Task: estimate the r2SCAN+rVV10 result for Mn$_{3}$Al$_{9}$Ga (#12) (middle pair).
Answer: density of states within about 0.4 eV of the Fermi level 0.393 states/eV per atom, spin polarisation near the Fermi level -14.11 %, net spin moment of the cell 10.75 μB and largest spin moment on one atom 2.124 μB

Q: What does r²SCAN give for Co2Al (I4/mcm)?
A: The density of states within about 0.4 eV of the Fermi level is 0.684 states/eV per atom, the spin polarisation near the Fermi level is -64.23 % and the largest spin moment on one atom is 1.580 μB.

Q: What does HSE06 give for a MnZn$_{2}$N$_{3}$(1 1 0) slab (#36) (9.4 Å thick) (remark: not the ground state)?
A: The net magnetic moment is 0.33 μB/atom.

Q: What does r²SCAN give for D03 Mg3Y (Fm-3m)?
A: The lattice constant a is 7.312 Å.

Task: estimate the GGA-PBEsol result for a (001) film of LaZn2In (about 8 Å thick (on the ordered crystal's own axes)).
Answer: density of states within about 0.2 eV of the Fermi level 0.679 states/eV per atom

Q: What does GGA-PBEsol give for the neutral Ag vacancy in silver gallium telluride (#115) (32-site supercell)?
A: The computed gap between filled and empty levels is 0.000 eV.

Q: What does r2SCAN+SOC give for the neutral Mo vacancy in Hf$_{2}$MoGa$_{5}$ (#139) (32-site supercell)?
A: The density of states within about 0.4 eV of the Fermi level is 0.418 states/eV per atom.

Task: estimate the r²SCAN result for Na$_{3}$SmBr$_{6}$ (#148).
Answer: density of states within about 0.4 eV of the Fermi level 0.173 states/eV per atom, spin polarisation near the Fermi level 96.21 % and largest spin moment on one atom 5.146 μB

Q: What does HSE06 give for an Al$_{4}$Si(1 0 0) slab (#87) (12.5 Å thick)?
A: The computed band gap is 0.00 eV.

Task: estimate the r²SCAN result for a titanium monosulfide(11$\bar{2}$0) slab (#194) (8.0 Å thick).
Answer: mean distance to the nearest neighbour 2.386 Å, distance between the film's outermost nuclei 6.853 Å and shortest distance between two atoms 2.297 Å

Task: estimate the HSE06 result for the (100) surface of Rb2NaMnF6 (I4/mmm) (8.8 Å film).
Answer: computed band gap 3.62 eV

Task: estimate the HSE06 result for Tl$_{2}$SeI$_{4}$ (#139).
Answer: formation energy -0.47 eV/atom

Q: What does HSE06 give for La$_{2}$RuCo$_{3}$ (#194)?
A: The density of states within about 0.4 eV of the Fermi level is 0.575 states/eV per atom.

Q: What does SevenNet-l3i5 (machine-learned potential) give for In$_{3}$GaAsSb$_{3}$ (#160)?
A: The elastic constant C44 is 13.49 GPa, the Poisson's ratio (Hill average) is 0.320, the Vickers hardness (empirical estimate) is 2.267 GPa, the longitudinal speed of sound in a polycrystal is 3.259 km/s, the transverse speed of sound in a polycrystal is 1.676 km/s and the elastic Debye temperature is 173.9 K.

Q: What does MACE-MPA-0 (machine-learned potential) give for CaZnO$_{2}$ (#62)?
A: The volume is 12.4 Å³/atom.

Q: What does SG4 give for the (110) surface of NbW3Mo2 (P4/mmm) (8.9 Å film)?
A: The work function is 4.61 eV.

Task: estimate the LDA result for S substituting for N in Mo3Ni2N (P4132) (1 in 4) (remark: doubtful: it includes the strain energy of another functional's geometry).
Answer: substitution energy 3.28 eV

Task: estimate the HSE06 result for a Sr$_{6}$SeTe$_{5}$(0 1 0) slab (#12) (13.9 Å thick).
Answer: mean distance to the nearest neighbour 3.213 Å, distance between the film's outermost nuclei 11.87 Å and shortest distance between two atoms 3.054 Å

Task: estimate the r2SCAN+D3(BJ)+SOC result for a Ti dopant on a Zr site in Zr$_{2}$Ir$_{3}$PtSi$_{4}$ (#21) (sublattice concentration 1/6).
Answer: density of states within about 0.4 eV of the Fermi level 0.394 states/eV per atom

Q: What does MVS give for a TiNbMnRu(1 1 0) slab (#99) (19.3 Å thick)?
A: The density of states within about 0.2 eV of the Fermi level is 0.494 states/eV per atom.

Task: estimate the r²SCAN result for a La dopant on a Mo site in beta-molybdenum digermanide (#139) (sublattice concentration 1/9).
Answer: lattice constant a 3.386 Å, lattice constant c 8.393 Å, mean distance from the doped site to its 10 nearest neighbours 2.906 Å and change in volume per atom 6.665 %

Task: estimate the HSE06 result for the neutral Te vacancy (site 6 of 6) in HgZnTe$_{2}$ (#1) (24-site supercell).
Answer: computed widest gap near the Fermi level 1.462 eV and computed gap between filled and empty levels 1.462 eV

Q: What does GGA-PBEsol give for a SrLaAgSTe$_{2}$(0 1 0) slab (#63) (14.4 Å thick)?
A: The surface energy is 0.58 J/m2.

Task: estimate the EAM (force field) result for TiNiCuAl (#216).
Answer: volume 14.2 Å³/atom

Task: estimate the HSE06 result for a Ba$_{2}$CaRuO$_{6}$(1 1 0) slab (#225) (8.8 Å thick) (remark: not the ground state; doubtful: the run may have ended in a false, metastable or unconverged electronic or spin state).
Answer: computed band gap 0.00 eV

Task: estimate the HSE06 result for a Sr dopant on a La site in La$_{3}$Ru$_{2}$ (#167) (sublattice concentration 1/18).
Answer: density of states within about 0.4 eV of the Fermi level 0.469 states/eV per atom

Task: estimate the GGA-PBEsol result for HfPd$_{5}$In$_{4}$ (#123).
Answer: computed band gap 0.00 eV

Task: estimate the HSE06 result for the (110) surface of MgY2Sc (P4/mmm) (5.0 Å film) (remark: doubtful).
Answer: work function 2.96 eV

Q: What does r²SCAN give for neutral antisite In on the Ba sublattice in BaPt$_{4}$In (#216) (24-site supercell)?
A: The density of states within about 0.4 eV of the Fermi level is 0.440 states/eV per atom.

Q: What does PBEsol+SOC give for a Co$_{2}$Pt(1 0 0) slab (#62) (5.1 Å thick)?
A: The work function is 4.85 eV.

Q: What does LDA give for Al$_{8}$Si (#139)?
A: The density of states within about 0.4 eV of the Fermi level is 0.403 states/eV per atom.

Q: What does LDA give for HfTiNbMn3 (I4/mmm) (remark: doubtful: it includes the strain energy of another functional's geometry)?
A: The energy of mixing from Ti2NbMn3 and Hf2NbMn3 in the P4/mmm structure is 48.87 meV/atom.